3R-tungsten(IV) selenide [R3m, rhombohedral], Mo atom occupying a W lattice site, at the defect's most favorable μ limit by r²SCAN+rVV10 with HSE06 band edges (remark: further charges may be stable) => E_form at the VBM (q = 0) 0.01 eV
VK3O3S [P21/m, monoclinic], vanadium vacancy by r²SCAN with HSE06 band edges (remark: further charges may be stable) => emission FWHM at room temperature for hole capture in charge state 0 0.62 eV
Ba2Sc2B4O11 [C2/c, monoclinic], Ba vacancy by DD-RSH-CAM => acceptor ionization energy (0/-) 1.66 eV, trap depth E_c − E_t (0/-) 5.99 eV, trap level E_t − E_v (-/2-) 2.41 eV, trap depth E_c − E_t (-/2-) 5.24 eV
Zr0.233Ta0.767C [Fm-3m, cubic], disordered solid solution by r²SCAN => mean atomic volume 11.5 Å3/atom